Crystal; Symmetry; Method; E_above_hull [meV per atom]; ρ [g/cc]
SrCaCoF7; Pnma; r2SCAN+U; 5; 3.73